Relaxed structures from a DFT study of interstitial Si near the interface of SiO2 on Si3N4

They can include metastable forms and reference structures, such as a clean host or a free molecule. Learned potentials proposed many of the starting structures, and made any amorphous part.

A periodic cell (H11N81O75Si98, charge -2), relaxed in r2SCAN:
265
Lattice="11.3 0 0 0 11.3 0 0.0291 0.0511 25.4063" pbc="T T T"
O 6.309 10.049 0.103
Si 6.908 8.544 0.226
N 1.785 6.359 0.302
Si 3.239 9.623 0.307
O 10.558 10.503 0.262
O 9.04 5.814 0.444
N 10.725 7.787 0.401
Si 9.666 2.178 0.665
O 5.033 5.826 0.767
N 4.211 8.249 0.778
O 11.129 2.868 0.871
N 1.706 9.154 0.885
Si 1.197 1.939 1.06
Si 6.176 4.72 1.083
N 3.801 11.037 1.07
N 8.35 3.028 1.288
Si 5.538 10.823 1.264
Si 3.518 3.765 1.356
Si 10.045 6.571 1.458
N 6.312 0.951 1.571
O 2.585 2.476 1.686
N 5.138 3.425 1.693
N 9.294 0.774 1.764
N 6.678 7.868 1.793
Si 10.661 11.039 1.842
N 11.23 5.451 2.018
Si 1.553 6.06 1.955
Si 7.813 1.512 2.052
N 0.695 0.805 2.191
N 2.752 4.93 2.322
Si 5.067 8.297 2.339
N 7.14 5.211 2.444
Si 1.343 9.084 2.598
Si 5.55 2.059 2.697
Si 8.065 3.815 2.807
N 11.013 9.684 2.818
N 5.245 9.932 2.76
N 9.186 7.076 2.927
Si 3.79 10.883 2.868
Si 7.433 6.865 2.974
H 10.287 8.99 2.965
N 1.539 7.437 3.086
N 7.11 2.449 3.387
H 3.718 6.705 3.422
N 4.365 1.099 3.545
Si 11.001 4.589 3.496
N 2.411 10.087 3.526
N 4.433 7.382 3.644
N 0.895 3.386 3.717
Si 0.704 1.658 3.8
N 9.492 3.834 3.761
Si 2.437 4.194 3.838
H 9.745 1.927 4.103
N 10.444 1.257 4.391
Si 9.705 6.726 4.592
N 6.843 7.372 4.566
N 3.648 3.423 4.658
N 11.196 5.972 4.657
N 1.972 1.1 4.814
Si 1.439 6.801 4.769
Si 3.553 1.793 4.925
N 2.452 5.501 4.863
Si 5.249 7.162 5.149
Si 1.899 10.691 5.104
H 7.381 2.466 5.248
N 8.486 5.575 5.171
Si 9.025 4.013 5.484
N 0.311 10.438 5.657
Si 10.248 0.344 5.77
Si 7.798 6.879 5.936
N 9.275 7.831 5.856
N 8.037 2.723 5.989
N 4.927 5.656 5.974
Si 3.457 4.709 6.089
N 1.878 7.702 6.189
H 10.975 4.855 6.319
N 3.083 10.179 6.273
N 8.87 10.746 6.283
N 4.165 1.55 6.513
N 5.059 8.272 6.523
N 10.248 4.213 6.612
H 5.539 10.666 6.557
Si 3.359 8.539 6.787
Si 9.263 9.152 6.905
Si 4.274 11.22 7.031
N 10.732 0.917 7.274
N 2.237 5.206 7.449
Si 5.802 5.315 7.427
N 7.018 6.61 7.415
Si 0.348 10.696 7.36
Si 4.346 3.032 7.473
Si 7.408 2.539 7.598
N 6.055 3.598 7.668
Si 1.827 6.81 7.749
N 7.667 9.214 7.745
Si 6.309 8.179 7.844
Si 7.901 10.964 7.779
N 10.746 9.353 7.948
N 6.741 0.962 8.01
N 1.608 0.261 8.14
Si 10.28 3.81 8.236
N 0.615 3.186 8.322
N 3.15 7.75 8.333
Si 0.508 1.534 8.409
N 8.915 2.778 8.507
Si 2.015 4.065 8.692
N 4.907 5.606 8.85
N 4.172 11.084 8.766
N 3.355 3.042 8.922
N 0.588 7.042 8.967
N 8.873 11.21 9.175
Si 0.239 8.691 9.299
Si 5.6 0.592 9.425
Si 4.273 7.058 9.446
N 10.221 4.918 9.541
N 5.581 8.2 9.456
Si 2.56 11.103 9.471
Si 9.363 1.52 9.575
H 5.176 4.947 9.57
N 1.676 9.649 9.886
N 11.03 1.309 9.953
H 9.32 5.007 9.986
N 1.678 4.859 10.208
Si 0.237 5.8 10.173
N 6.483 10.654 10.25
N 5.202 1.773 10.466
Si 3.664 2.329 10.505
N 2.323 1.113 10.694
Si 8.031 11.217 10.653
Si 5.837 9.204 10.821
N 10.863 8.79 10.881
N 8.392 1.625 10.962
H 8.758 7.143 10.955
N 3.821 6.562 11.054
Si 0.62 0.973 11.341
Si 2.868 5.093 11.396
Si 1.123 9.328 11.468
Si 9.927 7.624 11.707
N 3.594 3.582 11.781
N 11.108 6.332 11.803
N 4.433 9.246 11.923
O 6.983 8.793 11.951
N 8.671 10.822 12.239
Si 3.707 7.72 12.318
N 0.877 10.791 12.282
N 1.98 8.112 12.393
Si 9.022 1.247 12.47
N 10.723 1.708 12.566
O 2.159 5.537 12.81
Si 1.073 6.725 12.9
O 5.623 4.823 12.966
Si 7.379 10.025 12.977
N 6.038 11.146 13.052
Si 4.503 3.644 13.25
N 9.555 8.224 13.271
Si 4.564 10.33 13.308
H 10.064 9.093 13.415
O 3.244 11.255 13.517
O 7.977 1.723 13.658
O 5.33 2.355 13.744
N 4.571 7.125 13.807
Si 1.672 10.915 13.764
Si 6.446 1.235 13.964
Si 5.937 6.042 13.97
O 7.396 6.809 13.959
Si 0.056 2.04 14.079
O 1.089 3.278 14.152
O 0.731 7.01 14.482
Si 8.369 8.027 14.48
O 0.914 0.758 14.604
O 3.546 4 14.58
N 7.53 9.516 14.623
O 1.513 9.567 14.601
N 4.794 9.626 14.924
O 10.164 2.29 15.129
Si 2.186 3.538 15.325
Si 4.416 8.005 15.289
O 6.096 5.242 15.402
Si 1.414 8.178 15.38
O 6.371 0.595 15.487
Si 6.269 10.252 15.609
O 2.908 7.755 15.872
O 9.106 7.886 15.911
O 2.487 2.146 16.133
O 1.413 4.499 16.437
O 5.49 7.446 16.415
Si 10.123 2.233 16.726
O 0.569 8.544 16.707
Si 6.287 6.059 16.776
O 10.607 6.088 16.937
O 1.707 10.928 17.056
Si 1.686 1.241 17.216
O 8.785 1.481 17.168
Si 9.282 6.961 17.205
O 6.269 9.961 17.226
O 0.118 1.515 17.323
O 10.211 3.706 17.345
O 7.824 6.229 17.294
Si 0.117 4.785 17.408
Si 0.848 9.748 17.756
O 5.578 5.216 17.942
O 4.762 2.811 18.368
Si 7.993 1.724 18.545
O 7.37 3.219 18.484
O 10.721 10.085 18.457
O 4.375 0.14 18.578
O 2.342 1.667 18.631
O 9.593 7.703 18.616
Si 5.834 10.73 18.585
O 6.809 0.692 18.748
Si 5.919 3.874 18.768
O 0.596 4.898 18.944
Si 3.284 8.492 18.86
O 1.778 9.17 18.935
Si 3.897 1.62 19.04
Si 9.894 9.064 19.428
O 9.022 1.435 19.753
O 8.458 9.668 19.803
O 5.959 9.884 19.986
O 5.961 4.304 20.316
Si 0.844 4.795 20.542
O 3.998 1.885 20.628
O 4.011 6.059 20.634
Si 2.772 7.104 20.675
O 2.043 3.718 20.752
O 10.671 8.881 20.846
Si 7.296 9.83 20.917
O 1.402 6.25 21.024
Si 8.952 0.942 21.296
O 10.76 4.363 21.32
Si 5.104 5.163 21.377
Si 3.245 2.973 21.554
O 7.653 11.277 21.615
O 10.266 0.067 21.652
O 3.01 8.253 21.842
O 7.209 8.589 21.966
O 8.946 2.363 22.077
Si 10.902 9.939 22.079
O 4.287 4.037 22.212
O 6.076 6.146 22.17
O 1.198 10.157 22.297
Si 10.084 3.445 22.512
O 2.596 2.146 22.747
Si 6.927 7.285 22.93
Si 2.229 9.098 22.97
O 11.279 2.526 23.064
O 8.29 6.529 23.386
O 10.189 9.364 23.414
Si 1.441 2.756 23.675
O 9.402 4.285 23.716
O 1.543 4.44 23.681
O 1.272 8.078 23.786
O 3.708 6.405 23.978
O 3.236 9.753 24.062
N 6.145 7.69 24.382
Si 8.418 5.321 24.487
Si 2.561 5.374 24.572
H 9.528 1.763 24.698
O 1.577 1.739 24.92
O 6.984 4.722 25.007
Si 9.999 9.189 25.024
Si 4.733 7.057 25.107
O 3.376 4.129 25.201
O 8.463 8.849 25.263
Si 1.087 7.897 25.379

A periodic cell (H11N81O75Si98, charge -1, net moment 1 μB), relaxed in r2SCAN:
265
Lattice="11.3 0 0 0 11.3 0 0.0291 0.0511 25.4063" pbc="T T T"
O 6.327 10.12 0.131
Si 6.913 8.607 0.241
N 1.823 6.414 0.318
Si 3.244 9.708 0.309
O 10.547 10.556 0.277
N 10.745 7.832 0.407
O 9.064 5.828 0.451
Si 9.67 2.234 0.674
O 5.024 5.898 0.804
N 4.217 8.335 0.805
O 11.13 2.923 0.911
N 1.706 9.23 0.868
Si 1.194 1.988 1.081
Si 6.168 4.788 1.093
N 3.807 11.126 1.085
N 8.344 3.081 1.284
Si 3.526 3.794 1.346
Si 5.54 10.894 1.279
Si 10.064 6.609 1.444
N 6.306 1.018 1.611
O 2.595 2.512 1.706
N 5.139 3.491 1.733
N 9.296 0.837 1.792
N 6.675 7.951 1.827
Si 10.652 11.095 1.85
N 11.258 5.495 2.016
Si 1.578 6.108 1.958
Si 7.817 1.575 2.064
N 0.696 0.857 2.222
N 2.764 4.941 2.334
N 7.145 5.269 2.444
Si 5.068 8.394 2.368
Si 1.337 9.173 2.566
Si 5.565 2.132 2.731
Si 8.078 3.878 2.797
N 11.007 9.743 2.825
N 5.239 10.034 2.793
N 9.193 7.108 2.916
H 10.295 9.029 2.935
Si 3.789 11.002 2.886
Si 7.436 6.916 2.966
N 1.518 7.526 3.058
N 7.126 2.523 3.404
Si 11.017 4.616 3.471
H 3.666 6.863 3.472
N 2.409 10.172 3.497
N 4.347 1.248 3.63
N 0.907 3.416 3.74
N 9.523 3.852 3.734
N 4.442 7.471 3.682
Si 0.725 1.684 3.836
Si 2.414 4.231 3.851
H 9.746 1.886 4.11
N 10.477 1.278 4.441
N 11.196 5.998 4.649
Si 9.692 6.719 4.561
N 6.858 7.381 4.585
N 2.45 5.665 4.718
Si 1.38 6.918 4.718
N 1.991 1.137 4.884
N 3.47 3.522 4.987
Si 3.555 1.859 5.1
N 8.469 5.555 5.127
Si 1.917 10.711 5.089
H 7.444 2.442 5.205
Si 5.274 7.213 5.166
Si 9.054 4.014 5.454
N 0.349 10.415 5.651
Si 10.3 0.316 5.787
Si 7.815 6.849 5.937
N 9.295 7.78 5.86
N 8.099 2.697 5.952
Si 3.336 4.992 5.959
N 4.894 5.673 6.022
N 1.881 7.711 6.191
N 3.111 10.144 6.204
H 5.601 10.7 6.279
N 8.941 10.679 6.271
H 10.91 4.958 6.353
N 10.222 4.266 6.625
N 5.094 8.286 6.552
N 4.221 1.535 6.658
Si 3.382 8.533 6.791
Si 9.325 9.09 6.904
Si 4.352 11.124 6.907
N 10.761 0.855 7.313
N 2.29 5.183 7.35
Si 5.821 5.278 7.441
N 7.026 6.565 7.408
Si 0.389 10.651 7.364
Si 7.504 2.483 7.548
N 6.104 3.556 7.62
Si 1.837 6.806 7.727
N 7.724 9.165 7.757
Si 8.024 10.903 7.762
N 6.832 0.862 7.886
Si 6.351 8.15 7.87
N 10.79 9.298 7.93
N 1.662 0.211 8.122
Si 4.71 2.566 8.058
N 0.628 3.147 8.236
Si 10.29 3.767 8.222
N 3.182 7.692 8.31
Si 0.552 1.485 8.444
N 8.956 2.704 8.498
Si 1.98 4.066 8.609
N 4.283 10.811 8.615
N 3.316 3.13 8.852
N 4.926 5.556 8.854
N 0.583 6.977 8.912
Si 5.685 0.374 9.196
N 8.904 11.172 9.211
Si 0.269 8.638 9.293
Si 4.303 7.025 9.445
Si 2.655 10.971 9.397
N 10.222 4.867 9.533
N 5.617 8.159 9.472
Si 9.426 1.481 9.633
H 5.263 4.975 9.614
N 5.159 1.882 9.652
N 1.717 9.561 9.85
N 11.105 1.33 10
H 9.386 4.799 10.095
N 1.7 4.858 10.122
Si 0.231 5.76 10.155
N 6.453 10.658 10.291
Si 3.624 2.287 10.376
N 2.585 0.945 10.57
Si 8.031 11.2 10.677
Si 5.818 9.17 10.85
H 8.764 7.13 10.926
N 10.882 8.757 10.86
N 8.359 1.605 10.96
N 3.845 6.523 11.035
Si 2.899 5.043 11.32
Si 0.706 1.139 11.481
Si 1.135 9.335 11.452
N 3.674 3.512 11.666
Si 9.928 7.602 11.692
N 11.105 6.294 11.769
N 4.409 9.211 11.921
O 6.969 8.769 11.955
N 0.905 10.807 12.241
Si 3.692 7.677 12.313
N 8.609 10.81 12.263
N 1.976 8.065 12.355
Si 8.93 1.242 12.52
N 10.555 1.691 12.643
O 2.162 5.462 12.723
Si 1.085 6.668 12.859
O 5.576 4.772 12.974
Si 7.336 9.998 13.002
N 5.981 11.111 13.049
Si 4.449 3.599 13.24
N 9.529 8.19 13.255
Si 4.513 10.289 13.33
H 10.064 9.036 13.438
O 3.218 11.237 13.551
O 7.859 1.719 13.678
O 5.235 2.28 13.699
N 4.537 7.079 13.8
Si 1.629 10.921 13.758
O 7.36 6.77 13.937
Si 6.361 1.186 13.996
Si 5.905 5.997 13.975
Si 11.276 2.032 14.095
O 1.014 3.275 14.178
O 0.733 6.951 14.434
O 3.477 3.954 14.538
Si 8.339 7.982 14.469
O 1.472 9.533 14.544
O 0.838 0.733 14.613
N 7.487 9.472 14.634
N 4.756 9.574 14.928
O 10.129 2.329 15.193
Si 2.127 3.501 15.331
Si 4.37 7.957 15.287
Si 1.373 8.15 15.334
O 6.067 5.205 15.406
O 6.289 0.542 15.506
Si 6.222 10.195 15.635
O 2.858 7.724 15.853
O 9.077 7.832 15.894
O 2.447 2.106 16.126
O 5.449 7.408 16.408
O 1.403 4.471 16.469
O 0.498 8.522 16.638
Si 10.114 2.207 16.78
Si 6.254 6.028 16.783
O 10.56 6.025 16.929
O 1.714 10.872 17.054
Si 1.661 1.188 17.213
O 8.753 1.47 17.186
Si 9.254 6.924 17.205
O 6.229 9.922 17.249
O 0.087 1.413 17.325
O 7.787 6.208 17.302
O 10.256 3.641 17.485
Si 0.116 4.768 17.45
Si 0.808 9.699 17.712
O 5.536 5.197 17.949
O 4.729 2.8 18.394
O 10.698 10.057 18.436
O 7.333 3.207 18.495
O 4.347 0.124 18.601
O 2.311 1.64 18.627
Si 7.96 1.715 18.557
O 9.575 7.681 18.608
Si 5.804 10.713 18.603
O 6.784 0.673 18.753
Si 5.887 3.864 18.786
Si 3.258 8.464 18.842
O 1.716 9.052 18.875
O 0.617 4.985 18.97
Si 3.861 1.605 19.054
Si 9.877 9.046 19.42
O 8.994 1.44 19.763
O 8.442 9.654 19.804
O 5.939 9.876 20.006
O 5.954 4.314 20.331
O 3.958 1.879 20.643
Si 0.851 4.84 20.565
O 4.037 6.096 20.674
Si 2.793 7.133 20.706
O 2.034 3.742 20.768
O 10.657 8.891 20.846
Si 7.287 9.834 20.921
O 1.428 6.277 21.083
Si 8.942 0.952 21.302
O 10.76 4.4 21.335
Si 5.113 5.173 21.403
Si 3.233 2.988 21.562
O 7.651 11.277 21.624
O 10.262 0.084 21.656
O 3.041 8.298 21.861
O 7.198 8.6 21.981
O 8.947 2.376 22.084
Si 10.899 9.955 22.068
O 4.281 4.047 22.225
O 6.089 6.135 22.225
O 1.196 10.18 22.288
Si 10.072 3.472 22.51
O 2.585 2.179 22.771
Si 6.922 7.31 22.951
Si 2.245 9.146 22.968
O 11.269 2.57 23.092
O 8.296 6.581 23.421
O 10.2 9.393 23.425
Si 1.432 2.799 23.688
O 9.373 4.305 23.716
O 1.543 4.484 23.715
O 1.299 8.116 23.791
O 3.726 6.46 23.997
O 3.242 9.822 24.068
N 6.148 7.746 24.408
Si 8.417 5.354 24.493
Si 2.581 5.42 24.573
H 9.551 1.799 24.714
O 1.569 1.79 24.946
O 6.972 4.782 25.026
Si 10.007 9.233 25.03
Si 4.732 7.127 25.133
O 3.407 4.174 25.199
O 8.476 8.889 25.303
Si 1.107 7.947 25.378

A periodic cell (H11N81O75Si98), relaxed in r2SCAN:
265
Lattice="11.3 0 0 0 11.3 0 0.0291 0.0511 25.4063" pbc="T T T"
O 8.428 8.767 0.003
O 6.326 10.118 0.168
O 9.012 5.87 0.343
N 1.813 6.485 0.338
Si 6.874 8.587 0.259
N 10.761 7.857 0.405
Si 3.264 9.751 0.366
O 10.495 10.583 0.444
Si 9.665 2.209 0.752
O 4.959 5.917 0.855
N 4.199 8.359 0.853
N 1.702 9.294 0.889
O 11.121 2.907 0.967
Si 1.188 1.973 1.111
Si 6.089 4.798 1.15
N 3.822 11.156 1.152
N 8.336 3.079 1.31
Si 5.554 10.897 1.324
Si 3.477 3.811 1.351
Si 10.028 6.6 1.378
N 6.295 1.033 1.652
O 2.578 2.517 1.74
N 5.08 3.503 1.779
N 6.635 7.939 1.844
N 9.283 0.864 1.935
N 11.221 5.498 1.984
Si 1.537 6.137 1.955
Si 10.634 11.119 1.993
Si 7.795 1.594 2.123
N 0.703 0.862 2.284
N 2.712 4.959 2.337
Si 5.052 8.4 2.403
N 7.12 5.277 2.455
Si 1.34 9.191 2.591
Si 5.536 2.149 2.76
Si 8.058 3.893 2.806
N 5.252 10.034 2.841
N 9.175 7.102 2.879
N 11.018 9.742 2.921
Si 3.807 11.005 2.934
Si 7.421 6.919 2.961
H 10.314 9.012 2.979
N 1.508 7.538 3.066
N 7.09 2.561 3.436
Si 11.003 4.617 3.446
H 3.654 6.854 3.488
N 2.421 10.173 3.535
N 4.348 1.246 3.679
N 9.515 3.849 3.73
N 4.419 7.473 3.709
N 0.896 3.432 3.766
Si 0.735 1.706 3.873
Si 2.402 4.244 3.857
H 9.748 1.879 4.101
N 10.484 1.302 4.473
Si 9.689 6.725 4.522
N 11.192 6.002 4.627
N 6.855 7.384 4.586
N 2.45 5.671 4.735
Si 1.376 6.921 4.715
N 1.987 1.147 4.933
N 3.464 3.524 4.991
Si 3.552 1.863 5.127
N 8.472 5.559 5.108
Si 1.919 10.717 5.109
H 7.431 2.472 5.194
Si 5.274 7.202 5.166
Si 9.054 4.02 5.444
N 0.348 10.419 5.665
Si 10.294 0.311 5.785
N 9.299 7.785 5.836
Si 7.822 6.847 5.922
N 8.085 2.713 5.95
Si 3.346 4.986 5.957
N 4.906 5.66 6.023
N 1.882 7.708 6.199
N 3.104 10.145 6.244
H 10.896 4.984 6.339
N 8.932 10.684 6.27
H 5.587 10.678 6.397
N 10.214 4.289 6.624
N 5.097 8.274 6.554
N 4.21 1.538 6.697
Si 3.386 8.523 6.79
Si 9.321 9.087 6.884
Si 4.322 11.132 6.964
N 10.751 0.852 7.315
N 2.311 5.169 7.361
Si 5.832 5.266 7.434
N 7.043 6.548 7.399
Si 0.386 10.649 7.367
Si 7.495 2.486 7.538
N 6.093 3.541 7.648
Si 1.857 6.791 7.72
N 7.726 9.156 7.748
Si 6.361 8.129 7.849
Si 8.004 10.893 7.754
N 6.824 0.873 7.915
N 10.791 9.293 7.925
N 1.662 0.218 8.129
Si 4.701 2.559 8.091
N 0.613 3.158 8.245
Si 10.279 3.79 8.215
N 3.195 7.681 8.313
Si 0.559 1.499 8.396
N 8.954 2.714 8.481
Si 1.977 4.064 8.614
N 4.253 10.848 8.691
N 4.937 5.535 8.848
N 3.286 3.095 8.875
N 0.606 6.954 8.909
Si 5.689 0.389 9.234
N 8.907 11.167 9.191
Si 0.291 8.615 9.255
Si 4.319 7.004 9.433
Si 2.629 10.973 9.414
N 5.643 8.136 9.452
Si 9.431 1.472 9.57
N 10.234 4.856 9.552
H 5.296 4.971 9.61
N 5.116 1.873 9.717
N 1.746 9.548 9.839
N 11.111 1.286 9.954
N 1.703 4.825 10.144
H 9.363 4.872 10.063
Si 0.252 5.742 10.165
N 6.494 10.668 10.287
Si 3.568 2.292 10.405
N 2.429 0.989 10.649
Si 8.078 11.204 10.68
H 8.846 7.084 10.799
N 10.932 8.735 10.822
Si 5.905 9.146 10.809
N 8.456 1.612 10.957
N 3.853 6.474 11.018
Si 2.894 5.015 11.35
Si 0.663 0.888 11.357
Si 1.187 9.243 11.431
Si 9.972 7.572 11.608
N 3.592 3.444 11.72
N 11.152 6.288 11.779
O 7.114 8.798 11.861
N 4.518 9.143 11.882
Si 3.759 7.634 12.283
N 0.958 10.702 12.255
N 8.74 10.823 12.252
N 2.038 8.037 12.37
Si 9.08 1.242 12.485
N 10.805 1.633 12.578
O 2.17 5.434 12.761
O 5.532 4.654 12.889
Si 1.114 6.66 12.903
Si 7.495 9.95 12.985
N 6.133 11.058 13.022
N 9.54 8.209 13.113
Si 4.439 3.491 13.262
Si 4.674 10.209 13.275
O 7.37 6.7 13.43
H 10.067 9.039 13.356
O 3.353 11.118 13.419
O 7.981 1.746 13.611
O 5.301 2.2 13.698
N 4.62 7.013 13.716
Si 1.796 10.799 13.732
Si 5.98 5.926 13.765
Si 6.496 1.151 13.953
Si 0.106 1.865 14.136
Si 8.325 7.783 14.211
O 0.89 3.257 14.393
O 1.215 0.756 14.514
O 0.777 6.975 14.482
O 3.459 3.824 14.557
N 7.589 9.314 14.609
O 1.554 9.505 14.635
N 4.876 9.507 14.86
O 10.177 1.605 15.148
O 6.355 5.234 15.193
Si 4.509 7.881 15.206
O 6.491 0.467 15.446
Si 2.12 3.508 15.443
O 9.048 7.076 15.433
Si 1.529 8.099 15.414
Si 6.323 10.127 15.602
O 3.026 7.625 15.77
O 2.398 2.17 16.332
O 5.582 7.341 16.323
O 1.497 4.631 16.495
O 10.295 3.71 16.618
Si 6.34 5.927 16.645
Si 10.14 2.113 16.672
O 0.887 8.42 16.86
Si 9.18 6.856 17.001
O 6.154 9.932 17.21
O 1.849 10.886 17.199
O 8.741 1.721 17.306
Si 0.057 4.712 17.294
O 10.591 6.124 17.261
Si 1.666 1.189 17.407
O 7.779 6.115 17.388
O 0.087 1.5 17.493
O 5.494 4.936 17.554
O 9.287 8.249 17.791
Si 1.328 9.551 17.959
O 4.749 2.672 18.404
Si 5.934 10.675 18.643
O 6.929 0.616 18.721
Si 7.974 1.808 18.712
Si 5.756 3.891 18.745
O 2.353 1.535 18.819
O 11.228 9.849 18.754
O 7.245 3.249 18.854
O 0.187 4.345 18.855
O 2.525 8.987 18.937
O 4.493 0.069 18.971
Si 10.104 8.689 19.125
Si 3.908 1.567 19.232
O 6.289 9.595 19.805
O 9.013 1.498 19.898
O 5.493 4.781 20.058
O 8.917 9.266 20.072
O 3.699 6.829 20.218
Si 2.578 8.033 20.29
Si 0.213 4.433 20.464
Si 0.303 7.514 20.489
O 3.909 2.18 20.729
O 1.571 3.645 20.818
Si 7.534 9.569 20.852
Si 4.627 5.742 21.026
O 0.187 5.971 20.968
O 10.198 3.829 21.198
Si 8.955 0.768 21.342
Si 2.981 3.255 21.506
O 7.703 11.054 21.493
O 10.33 11.247 21.545
O 11.179 8.637 21.601
O 2.965 8.895 21.651
O 3.704 4.673 21.827
O 5.643 6.491 22.015
O 7.287 8.502 22.026
O 8.807 1.954 22.428
Si 11.009 10.048 22.367
Si 9.846 3.174 22.645
O 1.206 10.569 22.735
O 2.641 2.48 22.86
Si 6.748 7.258 22.906
Si 2.308 9.417 23.035
O 11.236 2.556 23.162
O 7.998 6.285 23.267
O 10.089 9.624 23.613
Si 1.382 2.886 23.759
O 9.219 4.126 23.79
O 1.395 4.57 23.83
O 1.444 8.24 23.792
O 3.683 6.501 24.025
O 3.389 9.905 24.136
N 6.109 7.725 24.428
Si 8.278 5.243 24.487
Si 2.529 5.468 24.597
H 9.568 1.691 24.826
O 1.568 1.818 24.97
O 6.861 4.708 25.094
O 3.357 4.204 25.204
Si 4.683 7.144 25.173
Si 9.958 9.284 25.174
Si 1.127 8.021 25.365
